| compound | symmetry | system | functional | remark | result |
|---|---|---|---|---|---|
| MgGeN2 | R3m | +0.75% biaxial strain in the (0001) plane | PET-MAD-S 1.6 (machine-learned potential) | - | strain energy 1.523 meV/atom; average in-plane normal stress (+ tensile, − compressive) 2.590 GPa |
| O3-sodium cobalt oxide | No. 166 | +1% biaxial strain in the (0001) plane, other dimensions held | DFT-PBEsol | - | strain energy 2.155 meV/atom; average in-plane normal stress (+ tensile, − compressive) 4.127 GPa |
| face-centered cubic gold | - | +3% biaxial strain in the (110) plane, other dimensions held | DFT-PBEsol | doubtful | strain energy 31.16 meV/atom |
| half-Heusler YNiSb | - | -1.5% uniaxial strain along [001] | PET-OMat-S (machine-learned potential) | - | strain energy 2.777 meV/atom; σ (uniaxial, tension positive) -2.778 GPa |
| GaBAs<sub>2</sub> | No. 115 | -2.4% uniaxial strain along [110] | PET-MAD-S 1.6 (machine-learned potential) | - | strain energy 4.200 meV/atom; σ (uniaxial, tension positive) -2.993 GPa |
| Al2PAs | P-4m2 | +1% biaxial strain in the (001) plane | PET-MAD-S 1.6 (machine-learned potential) | - | strain energy 1.516 meV/atom; average in-plane normal stress (+ tensile, − compressive) 1.109 GPa |
| ZnGeN2 | R-3m | -2.4% biaxial strain in the (0001) plane | RPBE | - | strain energy 18.41 meV/atom; average in-plane normal stress (+ tensile, − compressive) -12.48 GPa |
| B2 PdCu | Pm-3m | +1.5% biaxial strain in the (110) plane | MEAM (force field) | - | strain energy 4.124 meV/atom; average in-plane normal stress (+ tensile, − compressive) 3.317 GPa |
| cubic boron monophosphide | - | +3% biaxial strain in the (001) plane, other dimensions held | WC | - | strain energy 26.02 meV/atom; average in-plane normal stress (+ tensile, − compressive) 11.06 GPa |
| ordered Sc<sub>0.5</sub>Ga<sub>0.5</sub>N | No. 156 | -1.5% biaxial strain in the (0001) plane | RPBE | - | strain energy 4.668 meV/atom; average in-plane normal stress (+ tensile, − compressive) -3.700 GPa |
| 1T-stannic sulfide | - | -1.5% uniaxial strain along [1-100] | PBEsol+D3 | - | strain energy 1.765 meV/atom; σ (uniaxial, tension positive) -1.774 GPa |
| GaAl<sub>2</sub>P<sub>3</sub> | No. 119 | -0.8% uniaxial strain along [001] | PET-OMat-S (machine-learned potential) | - | strain energy 0.373 meV/atom; σ (uniaxial, tension positive) -0.699 GPa |